| Crystal | System | Method | Remark | Result |
|---|---|---|---|---|
| BuSH adsorbed on amorphous SiO2 with 4.1 OH per nm² | coverage 0.69 per nm², intact | r²SCAN+rVV10 | one small patch, and a learned potential made the glass; the surface is metastable, as it has a lower form | Q_Bader(adsorbate), net 0.09 e; adsorption-induced vacuum level shift -0.16 eV |
| NH2NH adsorbed on the Ru(0001) surface precovered with 9.8 × 10^14 F atoms/cm² | 1.02 nm² cell | rev-vdW-DF2 | - | adsorbate net charge from Bader charge analysis 0.01 e; adsorbate-induced work function change -0.93 eV; maximum harmonic vibrational wavenumber of the adsorbate 3244 cm^-1 |
| MoO2(acac)2 adsorbed on Mo(110) precovered with 24.0 B per nm² | 1.75 nm² cell, acac: acetylacetonate | rev-vdW-DF2 | a ligand has nearly left the adsorbed molecule; the search may have missed a lower arrangement of the layer | adsorbate net charge from Bader charge analysis -0.65 e; adsorbate-induced work function change -1.24 eV; maximum harmonic vibrational wavenumber of the adsorbate 3119 cm^-1 |
| SiCl2 adsorbed on Rh(211) precovered with 23.4 Si per nm² | 1.07 nm² cell | rev-vdW-DF2 | the surface itself rearranges; the layer rearranges into a lower form than its reference; an adsorbed state may be short-lived; the layer has a lower arrangement that the search missed | adsorbate net charge from Bader charge analysis -0.19 e; adsorbate-induced work function change 0.25 eV; maximum harmonic vibrational wavenumber of the adsorbate 504 cm^-1 |